{"compound": "Sc4BiPTe2", "space_group": "P2/m", "method": "DFT (r2SCAN)", "total DOS at the Fermi energy calculated with SOC [per eV per atom]": 0.53}
{"compound": "HfTiCSb", "space_group": "P-6m2", "method": "DFT (r2SCAN)", "interband contribution to ε2 at 0.5 eV": 48, "interband contribution to ε2 at 0.75 eV": 34, "interband contribution to ε2 at 1 eV": 29, "interband contribution to ε2 at 1.25 eV": 26, "interband contribution to ε2 at 1.5 eV": 27, "interband contribution to ε2 at 2 eV": 19}
{"compound": "AlPt9Mn2", "space_group": "P4/mmm, tetragonal", "method": "DFT (r2SCAN)", "E_f [eV/atom]": -0.58}
{"compound": "CuRh2Se4", "space_group": "Fd-3m", "method": "DFT (r2SCAN)", "CIE 1976 lightness": 72, "CIELAB a*": 1, "b* value": -9, "metric chroma C*ab": 9}
{"compound": "GaPdPt2", "space_group": "Fmmm, orthorhombic", "method": "DFT (r2SCAN)", "free-carrier plasma frequency [eV]": 4.31, "root-mean-square Fermi velocity [×10⁵ m/s]": 4.25, "interconnect figure of merit ρλ [×10⁻¹⁶ Ω m²]": 12.2, "plasma frequency along the direction where it is lowest [eV]": 4.01, "plasma frequency along the direction where it is highest [eV]": 4.47, "ρλ product along the best axis [×10⁻¹⁶ Ω m²]": 11.2}
{"compound": "In4Y3La2", "space_group": "P21/c, monoclinic", "method": "DFT (r2SCAN)", "La 5d projected DOS at the Fermi level (states/eV per La atom)": 0.70, "La 4f projected DOS at the Fermi level (states/eV per La atom)": 0.070, "Y 4d projected DOS at the Fermi level (states/eV per Y atom)": 0.60, "In 5s projected DOS at the Fermi level (states/eV per In atom)": 0.011, "In 5p projected DOS at the Fermi level (states/eV per In atom)": 0.50}
{"compound": "GaSc2Si2", "space_group": "P4/mbm, tetragonal", "method": "DFT (r2SCAN)", "B0 [GPa]": 98}
{"compound": "BaMgCuSn2", "space_group": "I-4m2", "method": "DFT (r2SCAN)", "Fermi-level density of states [per eV per atom]": 0.27}
{"compound": "BaI3", "space_group": "P-1", "method": "r2SCAN+rVV10", "NN I–I separation [angstrom]": 2.87, "distance between the nearest barium and iodine atoms [angstrom]": 3.39}
{"compound": "PtCs2Se2", "space_group": "Immm, orthorhombic", "method": "r2SCAN+rVV10", "computed direct band gap with SOC [eV]": 1.72}
{"compound": "InAuBa", "space_group": "P-6m2, hexagonal", "method": "DFT (r2SCAN)", "barium electric field gradient (Vzz) [×10²¹ V/m²]": -4.96, "asymmetry parameter η of the Ba EFG tensor": 0.00, "size of the Ba NMR quadrupolar coupling CQ [MHz]": 28.3, "highest zero-field quadrupole resonance frequency of the Ba nuclei [MHz]": 14.2, "indium electric field gradient (Vzz) [×10²¹ V/m²]": 14.3, "asymmetry parameter η of the In EFG tensor": 0.00}
{"compound": "RbGdN4H8", "space_group": "C2/c, monoclinic", "method": "r2SCAN shifted to the HSE06 gap", "threshold energy for direct absorption of 1 per micrometer [eV]": 4.14, "computed blueshift of the absorption onset from the bandgap [eV]": 0.14, "threshold energy for direct absorption of 10 per micrometer [eV]": 5.43, "optical absorption coefficient for vertical transitions at a wavelength of 589 nm [per μm]": 0.00, "ideal PCE at 0.5 μm absorber thickness (direct transitions only) [%]": 0.0}
{"compound": "NdPr2Ce3N6", "space_group": "C2/m, monoclinic", "method": "hybrid DFT (HSE06)", "remark": "4f levels left out", "computed electronic band gap [eV]": 0.00}
{"compound": "CuMnPu2O8", "space_group": "Cmmm", "method": "r2SCAN+U", "E_f [eV/atom]": -2.23}
{"compound": "Pd8ZrMg2", "space_group": "C2/m, monoclinic", "method": "DFT (r2SCAN)", "electron occupation of the 4d subshell per zirconium atom": 2.7, "Zr 4d-band center vs. EF (occupied states) [eV]": -3.22, "electron occupation of the 4d subshell per palladium atom": 9.4, "Pd 4d-band center vs. EF (occupied states) [eV]": -2.89}
{"compound": "NiFe2(PO4)3", "space_group": "R-3c", "method": "r2SCAN+U", "magnetic moment per atom [μB/atom]": 0.63}
{"compound": "ScZr2Ga9", "space_group": "P4/mmm", "method": "DFT (r2SCAN)", "electron occupation of the 4p subshell per gallium atom": 2.0, "Ga 4p-band center vs. EF (occupied states) [eV]": -4.15}
{"compound": "Pd3Al2", "space_group": "I4/mmm", "method": "DFT (r2SCAN)", "remark": "metallic, and in good metals electrons carry most of the heat", "Wiedemann–Franz estimate of κe at room temperature [W/m·K]": 110, "Pugh ratio (K/G)": 3.15, "longitudinal sound velocity [km/s]": 5.27, "shear sound velocity [km/s]": 2.49, "mean sound velocity vm [km/s]": 2.80, "Debye temperature [K]": 344, "κ_min [W/m·K]": 0.97}
{"compound": "Pd8SbP2", "space_group": "C2/m", "method": "DFT (r2SCAN)", "absorption cross section per unit volume of a small sphere in water from 400 to 700 nm [μm²/μm³]": 20, "absorption cross section per unit volume of a small sphere in water from 700 to 1350 nm [μm²/μm³]": 5.2}
{"compound": "TlAgGa2Cl8", "space_group": "R-3", "method": "r2SCAN+rVV10", "CBM effective mass [mₑ]": 0.82}
{"compound": "hexagonal NiRbF3", "space_group": "P63/mmc, hexagonal", "method": "r2SCAN+U", "CBM effective mass [mₑ]": 6.20}
{"compound": "Sn2Pt2Ba", "space_group": "P21/m, monoclinic", "method": "DFT (r2SCAN)", "remark": "metallic, and in good metals electrons carry most of the heat", "Pugh ratio (K/G)": 3.36, "longitudinal sound velocity [km/s]": 3.43, "shear sound velocity [km/s]": 1.59, "mean sound velocity vm [km/s]": 1.79, "Debye temperature [K]": 184, "κ_min [W/m·K]": 0.44}
{"compound": "RhCoZr2As2", "space_group": "Pm, monoclinic", "method": "r2SCAN shifted to the HSE06 gap", "real part of the refractive index for E ∥ b at 589 nm": 4.93, "na(589 nm)": 4.96, "RI (λ = 589 nm, ⊥ ab plane)": 5.00}
{"compound": "Sr2AuN", "space_group": "R-3m", "method": "DFT (r2SCAN)", "splitting of the top two valence bands [eV]": 0.00}
{"compound": "La6PSe5", "space_group": "C2/m, monoclinic", "method": "r2SCAN+rVV10", "remark": "metallic, and in good metals electrons carry most of the heat", "Pugh ratio (K/G)": 1.94, "longitudinal sound velocity [km/s]": 4.52, "shear sound velocity [km/s]": 2.50, "mean sound velocity vm [km/s]": 2.79, "Debye temperature [K]": 273, "κ_min [W/m·K]": 0.57}
{"compound": "RuNi2Ti3", "space_group": "P4/mmm, tetragonal", "method": "DFT (r2SCAN)", "unscreened free-carrier plasma energy ħω_p [eV]": 3.73, "minimum unscreened ħω_p over polarizations [eV]": 2.48, "position of the lowest plasmon resonance [eV]": 14.43, "total solar absorptance of an opaque surface [%]": 45, "daylight transmission at 10 nm thickness [%]": 27, "width of the hyperbolic region [eV]": 0.00}
{"compound": "Sn2FeHf6", "space_group": "P-62m, hexagonal", "method": "DFT (r2SCAN)", "electron occupation of the 5d subshell per hafnium atom": 3.1, "Hf 5d-band center vs. EF (occupied states) [eV]": -1.76, "electron occupation of the 3d subshell per iron atom": 6.8, "Fe 3d-band center vs. EF (occupied states) [eV]": -2.03, "electron occupation of the 5s subshell per tin atom": 1.3, "Sn 5s-band center vs. EF (occupied states) [eV]": -8.12}
{"compound": "CsNaNpBr5", "space_group": "C2/c", "method": "r2SCAN+U", "E_f [eV/atom]": -1.93}
{"compound": "GaHfPt2", "space_group": "Fm-3m, cubic", "method": "DFT (r2SCAN)", "total DOS at the Fermi energy calculated with SOC [per eV per atom]": 0.49}
{"compound": "AlRuNiZr", "space_group": "F-43m, cubic", "method": "DFT (r2SCAN)", "log-log slope of magnetic moment versus volume": 6.16, "bulk modulus under hydrostatic loading [GPa]": 176}
{"compound": "Zr5HfC5", "space_group": "C2/m, monoclinic", "method": "DFT (r2SCAN)", "CIE 1976 lightness": 73, "CIELAB a*": 3, "b* value": 6, "metric chroma C*ab": 7}
{"compound": "GaVMo3S8", "space_group": "R3m", "method": "DFT (r2SCAN)", "mh* (ab plane) [mₑ]": 2.2, "effective hole mass along the crystallographic c axis [mₑ]": 16}